Calculated properties

dielectric-dependent range-separated hybrid r2SCAN gives free-standing monolayer WSe2 (2H) under 4% biaxial tension a calculated bandgap of 1.95 eV. HSE06 on r2SCAN geometries gives an O atom (bonded to 1 Ga and 2 Zn; 2.54 Å from the defect) at interstitial H (charge -1; as H on metal; nearest metals Zn at 1.7 Å, Zn at 1.7 Å, Ga at 2.2 Å, In at 2.8 Å and In at 3.0 Å) in amorphous form of InGaZnO4 (remark: such values missed their lab check; a learned potential made the glass; usually not the lowest form at this charge) a ¹⁷O quadrupole coupling C_Q (eQV_zz/h) of 4.36 MHz. ωB97M-V//PBE0-D3(BJ) gives the gas-phase reaction AlH2Cl → AlH + HCl (remark: not checked against measurements) a Δ‡H at 298 K (one step) of 299.9 kJ mol⁻¹, an activation Gibbs energy ΔG‡ at 298 K and 1 bar for a single step of 296 kJ mol⁻¹, an activation Gibbs energy ΔG‡ at 500 K and 1 bar for a single step of 294 kJ mol⁻¹ and an activation Gibbs energy ΔG‡ at 700 K and 1 bar for a single step of 292 kJ mol⁻¹. transition-state theory on ωB97M-V//r2SCAN+rVV10 predicts that tetrakis(dimethylamido)titanium adsorbed on a full inhibitor layer of bis(dimethylamino)dimethylsilane (bound by SiMe2(NMe2)2 + H* → SiC4H12N* + C2H7N; 2.1 per nm²), less one molecule per cell, on OH-terminated amorphous SiO2 (4.1 OH nm⁻²) (1.45 nm² supercell) (remark: not checked against measurements; one patch of a glass that a learned potential made; the reference layer relaxed to a lower form; the slab has a lower form; with estimated vibrations) has an activation energy for molecular desorption from the Arrhenius equation at 250 °C of 0.73 eV, a log10 of the molecular desorption rate constant in s⁻¹ at 150 °C of 10.1, a log10 of the molecular desorption rate constant in s⁻¹ at 250 °C of 11.8 and a log10 of the molecular desorption rate constant in s⁻¹ at 350 °C of 12.9. transition-state theory on PBE0-D3(BJ) gives the gas-phase reaction Ru(EtCp)Me(CO)2 + NH3 → Ru(EtCp)(NH2)(CO)2 + CH4 (remark: not checked against measurements; the barrier from the reactants' complex may be much higher) a log10 of the pseudo-first-order rate coefficient (s⁻¹) at 200 °C under 100 Pa of the co-reactant of -21.8, a log10 of the pseudo-first-order rate coefficient (s⁻¹) at 300 °C under 100 Pa of the co-reactant of -17.5 and a log10 of the pseudo-first-order rate coefficient (s⁻¹) at 400 °C under 100 Pa of the co-reactant of -14.5. DFT-r2SCAN gives Hf_{i} in Si (minimum-energy configuration at every charge state) (remark: the spin is unsure) a V_rel (q = +1, EF = VBM) of 13.8 Å³, a relaxation volume of the defect with charge +1, electron chemical potential at the CBM of 11.0 Å³, a ∂E^f/∂ε_biax, (001) plane, tensile ε > 0, q = +1, EF = VBM of -106 meV/% and a strain coefficient of the formation energy for uniaxial stress along [110], tension positive, charge state q = +1, EF = VBM of -50 meV/%. scalar-relativistic MP2 predicts that a neutral Sb atom interacting with a neutral Cs atom in vacuum (collision: head-on, energy: CM frame, electronic state: lowest found) (remark: not checked against measurements) has a distance of closest approach at 1000 eV of 0.749 Å and a distance of closest approach at 3000 eV of 0.536 Å. rev-vdW-DF2//r2SCAN+rVV10 gives the reaction O-H* + Ta(NMe2)5 → O-Ta(NMe2)4* + HNMe2 (Ta(NMe2)5 = pentakis(dimethylamido)tantalum) on OH-terminated amorphous Al2O3 (7.2 OH nm⁻²) (1.11 nm² supercell) (remark: not checked against measurements; one patch of a glass that a learned potential made; other bonds change too; the slab has a lower form) a ΔE_rxn (separated reactants → adsorbed products) of -1.97 eV, a ΔE_rxn (separated reactants → separated products) of -1.19 eV and a desorption energy of the gaseous by-product of 0.78 eV. DFT-r2SCAN predicts that B_{i} in hexagonal Ru (space group P63/mmc) (most favorable position, B 6-fold coordinated by Ru) has a B LVM energy (lowest of 3 modes, fixed host) of 83 meV, an intermediate ħω of the three localized B modes in a rigid host lattice of 89 meV and a vibrational quantum hν of B in a rigid host (stiffest of three modes) of 89 meV. harmonic transition-state theory on r2SCAN+rVV10//rev-vdW-DF2 gives surface decomposition of SiH3F* to SiH2F* + H* on the Si termination of CoSi2(111) (remark: the same calculation in rev-vdW-DF2 missed its lab check on barriers) a log10 of the forward rate constant in s⁻¹ at 200 °C of 8.9, a log10 of the forward rate constant in s⁻¹ at 300 °C of 9.3, a log10 of the forward rate constant in s⁻¹ at 400 °C of 9.7, a log10(k_rev/s⁻¹) at 300 °C, per site at unit coverages of -0.7 and a log10 of the fraction of gas-phase collisions with the surface that lead to reaction at 300 °C of -3.4. transition-state theory on optB88-vdW//r2SCAN+rVV10 gives acetone adsorbed on clean W(110) surface (1.13 nm² supercell) (remark: not checked against measurements; the adsorbed molecule has a nearly broken bond) an activation energy for molecular desorption from the Arrhenius equation at 250 °C of 1.89 eV, a log10 of the molecular desorption rate constant in s⁻¹ at 150 °C of -3.8, a log10 of the molecular desorption rate constant in s⁻¹ at 250 °C of 0.6, a log10 of the molecular desorption rate constant in s⁻¹ at 350 °C of 3.5 and a log10 of the molecular desorption rate constant in s⁻¹ at 450 °C of 5.5. ωB97M-V//ωB97X-D3(BJ) predicts that the gas-phase dissociation aniline → Ph + NH2 (remark: not checked against measurements) has a ΔE_diss(0 K) of 4.48 eV. PBE0-D3(BJ)//ωB97X-D3(BJ) gives the electron-impact fragmentation of WOCl4 gas into the cation WOCl3⁺ and the atomic anion Cl⁻ (remark: not checked against measurements) a thermodynamic threshold (T = 0 K) of 7.41 eV. B2GP-PLYP-D3(BJ)//ωB97X-D3(BJ) gives the gas-phase ion-pair formation e⁻ + Rh(iPr-amd)(CO)2 → Rh(CO)2⁻ + iPr-amd⁺ (rearranged) + e⁻ (iPr-amd: N,N'-diisopropylacetamidinato) (remark: not checked against measurements) a thermodynamic threshold (T = 0 K) of 7.18 eV. scalar-relativistic Hartree-Fock predicts that a neutral As atom interacting with a neutral Br atom in vacuum (lowest state found, referenced to the free atoms) (remark: not checked against measurements) has an interaction energy ΔE_int at 0.25 Å of 11679.3 eV, an interaction energy ΔE_int at 0.3 Å of 7529.7 eV, an interaction energy ΔE_int at 0.35 Å of 5031.2 eV, an interaction energy ΔE_int at 0.4 Å of 3528.1 eV, an interaction energy ΔE_int at 0.45 Å of 2517.5 eV and an interaction energy ΔE_int at 0.5 Å of 1838.1 eV. DFT-r2SCAN predicts that N on O's site in amorphous Ga-Zn oxide (Ga:Zn = 2:1) (at an O site originally bonded to Ga at 1.89 Å, Ga at 1.93 Å, Ga at 1.96 Å) (remark: a learned potential made the glass; not checked against measurements, and a related check on crystals missed; the RPA puts such levels lower in energy; one site in one model; includes a lasting rearrangement of the glass) has a charge-state transition level (1+/1-) under the CBM of 1.23 eV. DFT-r2SCAN predicts that the Mo/Re/Mo structure with (110)-oriented bcc Mo on both sides of 4 monolayers of (0001)-oriented hcp Re (stacking sequence from the bottom, 14:15:14 surface-cell match, coherency strain at most 0.9%, relative azimuthal rotation of close-packed rows between neighbours 11° then 11°) (remark: this method missed its lab check; an idealized interface) has an adhesion energy per unit area between the Re and the upper Mo of 4.78 J/m^2. B2GP-PLYP-D3(BJ)//ωB97X-D3(BJ) predicts that gaseous GaH2(OMe) (name: dihydrido(methoxo)gallium) (remark: not checked against measurements) has an ionisation energy (vertical) of 10.31 eV, an adiabatic IP of 9.47 eV, an adiabatic electron affinity of 0.17 eV and a vertical detachment energy of the anion of 1.05 eV. ωB97X-D3(BJ) predicts that the transition state of the gas-phase protolysis Ir(MeCp)(chd) + CH3OH → Ir(CH3O)(chd) + MeCpH (singlet path; MeCpH: 1-methylcyclopentadiene, chd: 1,3-cyclohexadiene) has a magnitude of the imaginary vibrational frequency of 1254 1/cm and a Σq_Hirshfeld (atoms of reactant 1) of -0.01 e. RPBE//rev-vdW-DF2 gives the elementary step *PO → *O + *P on the Al-terminated (110) surface of Al3Ti (remark: the saddle is mainly another motion than the bond's breaking) a reaction barrier measured from the adsorbed reactant of 0.15 eV. r2SCAN molecular dynamics predicts that one impact of a neutral 50 eV Ne atom on bare monoclinic HfO2(-111) (incident along the normal, aimed at a point 0.1 Å from the highest Hf atom, on a line that passes 1.69 Å from O at the top and 0.10 Å from Hf 0.9 Å below the top, slab at 0 K, depths below the host's highest atom, negative above it) (remark: the pseudopotentials make the closest collision's repulsion too high; one trajectory, not a mean) has an instantaneous depth of the bombarding particle 19 fs into the trajectory of -0.70 Å, an instantaneous depth of the bombarding particle 22.8 fs into the trajectory of -1.34 Å, an instantaneous depth of the bombarding particle 26.5 fs into the trajectory of -1.98 Å and an instantaneous depth of the bombarding particle 30.2 fs into the trajectory of -2.62 Å. PBEsol ΔSCF on r2SCAN+rVV10 geometries gives an O atom (in ClMoO2; bonded to Mo; one of 2 alike) of the adsorbed product of the step Si-H* + MoO2Cl2 → Si-MoO2Cl* + HCl on H/Si0.5Ge0.5(100)-(2×1) with two H per dimer, one on each atom (coverage 0.82 × 10¹⁴ cm⁻²) (remark: not checked against measurements; one random arrangement of the alloy; the product may have lower forms; less sure, as electrons probably drifted into a level that the hole pulls down) an O 1s binding energy minus that of O bonded to Mo in gaseous MoO2Cl2 of -3.31 eV. RPBE gives the Ru vacancy defect on the Os2Al3-type Ru2Al3(110) surface terminated by both Al and Ru atoms (surface reconstruction not considered) (remark: not checked against measurements; this ideal face wouldn't be stable in equilibrium; uses lower magnetic states in which it wasn't relaxed) an effective formation energy with chemical potentials set by the stoichiometric bulk crystal at 300 °C of 0.48 eV. transition-state theory on HSE06-D3(BJ)//r2SCAN+rVV10 predicts that the reaction CHO2* + H2 → HCOOH + H* at a full inhibitor layer of HCOOH (bound by HCOOH + NH2* → CHO2* + NH3; 4.3 per nm²) on a-Si3N4 with 4.3 NH2/nm² and 4.3 NH/nm² (1.16 nm² supercell, gas pressure 10 Pa) (remark: r2SCAN+rVV10 missed its lab check on layers' densities and losses; its edge-sharing tetrahedra may be unusually reactive; one patch of a glass that a learned potential made; the loss may only thin the layer; the slab has a lower form) has a log10 of the site-normalised net rate (s⁻¹) at 150 °C, parallel reactions not considered of -20.6, a log10 of the site-normalised net rate (s⁻¹) at 250 °C, parallel reactions not considered of -16.2, a log10 of the site-normalised net rate (s⁻¹) at 350 °C, parallel reactions not considered of -13.2 and a log10 of the site-normalised net rate (s⁻¹) at 450 °C, parallel reactions not considered of -11.1. PBEsol on r2SCAN+rVV10 geometries gives an unsupported (111) nanosheet comprising 5 cationic layers of orthorhombic Pca21-ZrO2 (bulk P along [001], HF surface density of 4 per 46 Å² on each of the two faces) (remark: not checked against measurements; some molecules are loosely bound and turn easily; sensitive to the arrangement of H) a vacuum level step across the film (positive-polarization side minus negative-polarization side) of -2.09 eV. DFT-PBEsol gives Cu at the Ru(0001)/TiN(111) coincidence interface with Ti-terminated TiN (one solute per 1.01 nm² of interface, lattice-matched at 16:13 surface cells with a 13.9° twist, mismatch strain of 0.3% and 0.3% taken up by TiN) (remark: the same calculation in r2SCAN missed its lab check; an idealized interface, with no sites tried inside the TiN; the conductor would break within itself first) a free-surface minus interface segregation energy per solute atom (Rice-Wang, negative = embrittling), with the solute on the TiN fracture surface of -0.09 eV. optB88-vdW//rev-vdW-DF2 predicts that RhCl2(ads) → RhCl(ads) + Cl(ads) on Rh(111) at an O precoverage of 9.9 nm⁻² (surface cell area 1.01 nm²) (remark: this method puts whole depositions too far uphill; the layer rearranges into a higher form than its reference, and a lower one may exist; the search may have missed a lower arrangement of the layer) has a ΔEr (each adsorbed species calculated separately) of 0.49 eV. DFT (LDA) predicts that polar orthorhombic (Pca21) Hf0.5Zr0.5O2 with Y on 3.12% of the cation sites, Gd on 3.12% of the cation sites and compensating vacancies on 1.56% of the O sites (stress-free, one quasi-random Hf15Zr15YGdO63 cell) has a tr(ε^S)/3 (static, relative) of 22.9, a static dielectric tensor component ε11 at fixed strain, with 1 along the long axis a of 20.0, a b-axis static k value at fixed strain of 24.4 and an ε33^S (static, polar axis c) of 24.3. rev-vdW-DF2 gives the conversion of adsorbed CH3C(C)NCHC and adsorbed oxygen into adsorbed CH2C(C)NCHC and adsorbed OH on Ni(111) (remark: not checked against measurements) a ΔEr (each adsorbed species calculated separately) of 0.78 eV. HSE06 on r2SCAN geometries predicts that an O atom (bonded to 2 Ga and 1 Zn at 1.84 to 2.02 Å) in amorphous In-Ga-Zn oxide (In:Ga:Zn = 2:1:1) (defect-free, quenched sample 4) (remark: such values missed their lab check; a learned potential made the glass) has a ¹⁷O quadrupole coupling C_Q (eQV_zz/h) of 5.48 MHz. DFT-r2SCAN predicts that the Ti–vacancy pair moving on the Ga sublattice in GaAs (path: the lowest for long-range travel, charge -2) has an activation energy for migration of 1.85 eV. B2GP-PLYP-D3(BJ)//ωB97X-D3(BJ) gives Cl atom elimination from TiCl2Br upon gas-phase electron capture to leave the TiClBr⁻ anion (remark: not checked against measurements; a ground state's spin is unsure) a thermodynamic threshold (T = 0 K) of 3.18 eV.